Calculated properties

MgF2⁻ + MgF2 product channel of electron attachment to [MgF2]2 in the gas phase | r2SCAN-D4//ωB97X-D3(BJ) (remark: not checked against measurements) | reaction threshold energy from thermochemistry at 0 K: 1.78 eV
gas-phase dissociative ionization e⁻ + AlCl(NMe2) → AlCl + NMe2⁺ + 2 e⁻ | B2GP-PLYP-D3(BJ)//ωB97X-D3(BJ) (remark: not checked against measurements; a ground state's spin is unsure; the ion is taken intact, though it has a lower isomer) | reaction threshold energy from thermochemistry at 0 K: 10.77 eV
gas-phase DEA channel (CH2SiH3)2 + e⁻ → SiH3CH2CH2 + SiH3⁻, parent molecule: 1,4-disilabutane | PBE0-D3(BJ)//ωB97X-D3(BJ) (remark: not checked against measurements) | reaction threshold energy from thermochemistry at 0 K: 2.03 eV
the gas-phase dissociative ionization e⁻ + Sn(SiMe3)Cl3 → Sn(SiMe3)Cl2 + Cl⁺ + 2 e⁻ | ωB97M-V//ωB97X-D3(BJ) (remark: not checked against measurements) | reaction threshold energy from thermochemistry at 0 K: 16.73 eV
the gas-phase dissociative electron attachment e⁻ + Ru(cod)(CO) → Ru(CO)⁻ + cod, cod: 1,5-cyclooctadiene | PBE0-D3(BJ)//ωB97X-D3(BJ) (remark: not checked against measurements) | reaction threshold energy from thermochemistry at 0 K: 1.69 eV
gas-phase dissociative electron attachment e⁻ + GaH2Et → GaHEt⁻ + H | ωB97M-V//ωB97X-D3(BJ) (remark: not checked against measurements) | reaction threshold energy from thermochemistry at 0 K: 2.32 eV
e + IrF2Cl2 → F + IrFCl2+ + 2e (dissociative ionization, gas phase) | B2GP-PLYP-D3(BJ)//ωB97X-D3(BJ) (remark: not checked against measurements; a ground state's spin is unsure) | reaction threshold energy from thermochemistry at 0 K: 12.98 eV
gas-phase ion-pair dissociation e⁻ + C2H4 → C2H3⁺ + H⁻ + e⁻, parent molecule: ethylene | ωB97M-V//ωB97X-D3(BJ) (remark: not checked against measurements) | reaction threshold energy from thermochemistry at 0 K: 12.39 eV
gas-phase dissociative ionization e⁻ + Bi(OMe)3 → Bi(OMe)2 + OCH3⁺ (rearranged) + 2 e⁻ | PBE0-D3(BJ)//ωB97X-D3(BJ) (remark: not checked against measurements) | reaction threshold energy from thermochemistry at 0 K: 9.98 eV
gas-phase dissociative electron attachment e⁻ + InMe(OtBu) → InMe⁻ + OtBu | ωB97M-V//ωB97X-D3(BJ) (remark: not checked against measurements) | reaction threshold energy from thermochemistry at 0 K: 1.83 eV
gas-phase ion-pair formation e⁻ + tBuI → CH3CICH3⁺ + CH3⁻ + e⁻, parent molecule: tert-butyl iodide | PBE0-D3(BJ)//ωB97X-D3(BJ) (remark: not checked against measurements) | reaction threshold energy from thermochemistry at 0 K: 10.75 eV
gas-phase ion-pair formation e⁻ + c-C4H2F6 → C4H2F5⁺ (SMILES F[C]1CC(F)(F)C1(F)F) + F⁻ + e⁻, parent molecule: 1,1,2,2,3,3-hexafluorocyclobutane | ωB97M-V//ωB97X-D3(BJ) (remark: not checked against measurements) | reaction threshold energy from thermochemistry at 0 K: 10.56 eV
gas-phase EI fragmentation pathway ZrH2Cl + e⁻ → ZrH2 + Cl⁺ + 2e⁻ | ωB97M-V//ωB97X-D3(BJ) (remark: not checked against measurements; a structure keeps a stray imaginary mode) | reaction threshold energy from thermochemistry at 0 K: 18.34 eV
the gas-phase ion-pair formation e⁻ + GaMeI → GaMe⁺ + I⁻ + e⁻ | CCSD(T)//ωB97X-D3(BJ) (remark: not checked against measurements) | reaction threshold energy from thermochemistry at 0 K: 6.56 eV
the gas-phase dissociative ionization e⁻ + ReOF → ReO⁺ + F + 2 e⁻ | B2GP-PLYP-D3(BJ)//ωB97X-D3(BJ) (remark: not checked against measurements; a ground state's spin is unsure) | reaction threshold energy from thermochemistry at 0 K: 14.65 eV
loss of H⁻ from GeHF on gas-phase electron attachment to leave neutral GeF | CCSD(T)//ωB97X-D3(BJ) (remark: not checked against measurements) | reaction threshold energy from thermochemistry at 0 K: 2.12 eV